K2Si4O9 (P-1): theory against experiment

### Formation energy
| source | value | notes |
|---|---|---|
| r2SCAN | -2.861 eV/atom | calculated |
| HSE06 | -2.755 eV/atom | calculated |
| experiment | -4315.8 kJ/mol, or -2.982 eV/atom | formation enthalpy, triclinic, 298 K |